compound	space group	system	theory	remark	result
Ir2 O9 P1 W2	Cm	pair in the far arrangement	LAK	-	average DOS within approximately ±0.4 eV of the Fermi level 0.308 states/eV per atom
Pt1 Rh3 V2	Cmmm	-	DFT (PBEsol)	doubtful: it relaxed to a cell whose proportions differ from the given one's by over 8%	average DOS within approximately ±0.4 eV of the Fermi level 0.945 states/eV per atom
La1 Ru1 Si2	P21/m	palladium substitutional on ruthenium, substituted fraction x = 1/8	HSE12s	-	average DOS within approximately ±0.4 eV of the Fermi level 0.296 states/eV per atom
Bi1 P2 Sc3	P63/mmc	hafnium substitutional on scandium (3-fold site), substituted fraction x = 1/18	optB86b-vdW	-	average DOS within approximately ±0.4 eV of the Fermi level 0.406 states/eV per atom
Fe8 Mg1 Ta3	P3m1	-	r2SCAN meta-GGA	-	average DOS within approximately ±0.4 eV of the Fermi level 0.715 states/eV per atom; spin polarisation near the Fermi level 4.15 %; highest spin magnetic moment among all atomic sites 2.212 Bohr magnetons
Al2 Pd9 V1	P4/mmm	-	DFT (PBEsol)	-	average DOS within approximately ±0.4 eV of the Fermi level 0.666 states/eV per atom
Mo3 P7 Ta2 W2	P3m1	iron substitutional on tungsten (site 1 of 2), substituted fraction x = 1/8	HISS	-	average DOS within approximately ±0.4 eV of the Fermi level 0.249 states/eV per atom; spin polarisation near the Fermi level -1.03 %; net μ_spin per cell 3.13 Bohr magnetons; highest spin magnetic moment among all atomic sites 2.976 Bohr magnetons
Mn1 Ni3 S4	P-43m	antimony substitutional on manganese, substituted fraction x = 1/4	r2SCAN+rVV10	-	average DOS within approximately ±0.4 eV of the Fermi level 0.694 states/eV per atom
B4 Mo1 Nb1 W2	Amm2	neutral missing tungsten atom, supercell of 24 atoms	r2SCAN meta-GGA	doubtful: the average over energy may be far from the value at the Fermi level itself, and can even change the other way	average DOS within approximately ±0.4 eV of the Fermi level 0.332 states/eV per atom
SrLaPt2P2	P63/mmc	neutral Pt interstitial, 48-atom cell	r2SCAN meta-GGA	-	average DOS within approximately ±0.4 eV of the Fermi level 0.296 states/eV per atom
Ca1 Ir2 Nb2	I4/mmm	neutral missing niobium atom, supercell of 25 atoms	DFT (PBEsol)	-	average DOS within approximately ±0.4 eV of the Fermi level 0.576 states/eV per atom
damiaoite (PtIn2)	-	tungsten substitutional on platinum, substituted fraction x = 1/8	r2SCAN meta-GGA	-	average DOS within approximately ±0.4 eV of the Fermi level 0.433 states/eV per atom